DFT results

Calculations on trigonal ZrNb₂ReS₈ in #156 with vdW-DF3-opt2 yield a computed E$_{gap}$ of 0.00 eV.
Calculations on rhombohedral Gd$_{6}$TaO$_{12}$ in R$\bar{3}$, No. 148 with HSE06 hybrid DFT yield a computed E$_{gap}$ of 0.00 eV.